{"compound": "Si0.5Ge0.5(100)-p(2×2) (clean, asymmetric-dimer model)", "system": "surface Si atom (bonded to Si and Ge, and to 2 O of the adsorbate; 2.8 Å below the adsorbate-free surface's top heavy atom; one of 2 alike) beside reacted O3 (split into 3 × O (on Si)), adsorbed at an areal density of 0.82/nm²", "method": "r2SCAN+rVV10", "remark": "one random arrangement of the alloy; other products may be lower", "Si–Si bond length [Å]": 2.33, "silicon–germanium bond length [Å]": 2.36, "smallest r(Si–O) to the adsorbed species [Å]": 1.62, "length of the longest silicon–oxygen bond to the adsorbed species [Å]": 1.63}